First-principles data

Calculations on La$_3$ScSr$_3$Te$_8$ in R$\bar{3}$m, No. 166 with r2SCAN+rVV10 yield a plasma frequency of 2.50 eV, a rms Fermi velocity of 4.89 ×10⁵ m/s, a resistivity times mean free path of 39.0 ×10⁻¹⁶ Ω m², a lowest plasma frequency of 2.39 eV, a highest plasma frequency of 2.55 eV and a resistivity times mean free path along best axis of 38.1 ×10⁻¹⁶ Ω m².

Experimentally, Ge2Nb (P6222) has a density of 8.295 g/cm³ (CrSi2 type, X-ray density). With r2SCAN, we obtain for C40 Ge$_2$Nb a shear modulus of 116 GPa, a Young's modulus of 278 GPa, a Poisson ratio of 0.20, a density of 8.15 g/cm³, a hydrostatic bulk modulus of 153 GPa and a universal anisotropy index of 0.09.

Calculations on C11H13NO4 in P-1 with r2SCAN+rVV10 yield a formation energy of -0.32 eV/atom.

With r2SCAN, we obtain for Ir$_3$Si$_5$ in P2$_1$/c, No. 14 a mean Bader basin volume (Ir) of 21.7 Å³ and a mean Bader basin volume (Si) of 10.6 Å³.